Calculated properties

According to SOGGA, CoGeZr<sub>2</sub> (P2<sub>1</sub>/m) (remark: doubtful: it includes the strain energy of another functional's geometry) has a ΔH<sub>f</sub> of -0.67 eV atom⁻¹. At the r2SCAN level, Zn substituting for Al in Fe2CoAl (Pmmm) (1 in 8) shows a density of states within about 0.4 eV of the Fermi energy of 0.657 states/eV per atom, a near-E<sub>F</sub> spin polarization of -37.32 %, a total spin magnetic moment of the cell of 47.46 μ_B and a maximum spin magnetic moment on a single atom of 2.742 μ_B.